Calculated properties

* Al/Ta co-substituted Pca2₁ Hf0.5Zr0.5O2 (Al on 6.25% of cation sites, Ta on 6.25% of cation sites), 0% biaxial strain relative to the polar phase's (001) plane, lowest-energy orientation for this phase, one Hf14Zr14Al2Ta2O64 SQS cell: r2SCAN+rVV10 effective coordination number of Ta 6.5, mean bond length around Ta 2.037 Å, effective coordination number of O 3.3, mean bond length around O 2.111 Å